Computed values

Task: estimate the HSE06 result for LiLuTe2 (R-3m, No. 166).
Answer: electron effective mass m* 0.36 m_e

Task: estimate the PBEsol result for a film, in (010) orientation, of ScTiGe4 (roughly 9 angstroms thick, using the ordered phase's crystallographic axes, outermost scandium atoms replaced by yttrium).
Answer: average nearest-neighbor distance 2.629 Å, vertical distance between the top and bottom atoms 7.881 Å and distance from a substituted site to the nearest host atom in the film 2.826 Å

Q: What does r²SCAN give for the (100) surface of MnFeAl2 (I-4m2, No. 119) (5.4 Å thick film) (remark: doubtful: it includes the strain energy of another functional's geometry)?
A: The γ_surf is 1.94 J/m^2.

Task: estimate the HSE06 result for Cs2TlAs (P21/m).
Answer: minimum interatomic distance 2.946 Å

Q: What does HISS give for the (010) surface of rubidium trichlorostannate (RbSnCl3) (Amm2, No. 38) (11.4 Å thick film) (remark: doubtful: the cells may differ in a second way, such as a distortion that only some of them made, so their differences needn't come from the stated change)?
A: The ionization energy is 6.13 eV.

Task: estimate the rev-vdW-DF2 result for neutral antisite indium on the gold sublattice in BaAuIn2Ge (I4mm, No. 107) (25-atom host supercell, chemical potentials taken from the elemental phases) (remark: doubtful: it includes the strain energy of another functional's geometry).
Answer: defect formation energy 1.06 eV

Q: What does optPBE-vdW give for Pd7AlGe2 (I4/mmm, No. 139) (remark: doubtful: it includes the strain energy of another functional's geometry)?
A: The heat of formation is -0.50 eV atom⁻¹.

Task: estimate the r²SCAN result for Sr substituting for Y in YB4 (P4/mbm) (1 in 8).
Answer: lattice constant a 7.128 Å, lattice constant c 4.039 Å, mean dopant–neighbour distance over the 18 closest atoms 2.853 Å and relative change in mean atomic volume 1.261 %

Task: estimate the PBEsol result for selenium incorporated on the chlorine sublattice in YbH2O2Cl (P21/m, No. 11) (1 in every 4 substituted).
Answer: mean density of states in a window of roughly ±0.4 eV centred on EF 2.854 states/eV per atom

Q: What does SCAN+rVV10 give for Al substituting for Ge (site 1 of 2) in Ni2Ge (P-62m) (1 in 9)?
A: The mean density of states in a window of roughly ±0.4 eV centred on EF is 0.562 states/eV per atom.

Task: estimate the r²SCAN result for the (100) surface of SrGaN (P4/nmm, No. 129) (9.4 Å thick film).
Answer: average nearest-neighbor distance 2.067 Å, film thickness (nucleus to nucleus) 7.627 Å and minimum interatomic distance 1.795 Å

Q: What does HSE06 give for the (110) surface of NbNi2Sn (Fm-3m) (13.0 Å film)?
A: The E_vac − EF is 4.62 eV.

Q: What does SevenNet-l3i5 (machine-learned potential) give for HfZr5C4N2 (C2/m, No. 12)?
A: The polycrystalline transverse sound velocity is 4.177 km/s and the θD from elastic constants is 590.5 K.

Q: What does HSE06 give for a (0001) film of TaNi3 (about 13 Å thick, with Fe for the outermost Ni)?
A: The calculated band gap is 0.00 eV.

Q: What does r2SCAN+rVV10 give for HfTiV2O8 (Cmmm) (remark: doubtful: it includes the strain energy of another functional's geometry)?
A: The heat of formation is -3.09 eV atom⁻¹.

Q: What does WC give for the (110) surface of ZrTiNbN3 (I4mm, No. 107) (8.8 Å thick film)?
A: The E_vac − EF is 2.69 eV.

Task: estimate the PBEsol+SOC result for NiC2N2SeS (Cm, No. 8).
Answer: total magnetic moment per atom 0.29 Bohr magnetons per atom

Task: estimate the PBEsol result for Co3PdNi2 (P-6m2, No. 187).
Answer: mean density of states in a window of roughly ±0.2 eV centred on EF 1.034 states/eV per atom, degree of spin polarisation around EF -68.98 %, Hill-averaged shear modulus GH 96.80 GPa, Young's modulus (Voigt–Reuss–Hill average) 254.0 GPa, elastic constant C11 366.0 GPa and elastic constant C12 169.7 GPa

Task: estimate the r²SCAN result for scandium incorporated on the nickel sublattice in L12 MnNi3 (Pm-3m, No. 221) (1 in every 24 substituted).
Answer: mean density of states in a window of roughly ±0.4 eV centred on EF 0.624 states/eV per atom, degree of spin polarisation around EF -28.88 % and largest atomic spin magnetic moment 3.621 μ_B

Q: What does HSE06 give for a film, in (100) orientation, of SrInP (roughly 7 angstroms thick, using the ordered phase's crystallographic axes, outermost strontium atoms replaced by barium) (remark: doubtful)?
A: The mean density of states in a window of roughly ±0.2 eV centred on EF is 0.389 states/eV per atom.

Task: estimate the HSE06 result for Cl substituting for O in RuO3 (P6322) (1 in 18).
Answer: mean density of states in a window of roughly ±0.4 eV centred on EF 0.360 states/eV per atom

Q: What does MACE-MPA-0+D3(BJ) (machine-learned potential) give for Mg2SeI2 (R-3m, No. 166)?
A: The lowest optical phonon frequency at Γ (imaginary shown as negative) is 47.72 cm-1.

Q: What does r²SCAN give for MoW2FeS4 (P-1, No. 2)?
A: The heat of formation is -0.58 eV atom⁻¹.

Q: What does PBEsol give for Fe10SnPb (C2/m)?
A: The mean separation ⟨d⟩ between tin and its 14 closest neighbors is 2.721 Å and the mean separation ⟨d⟩ between lead and its 14 closest neighbors is 2.737 Å.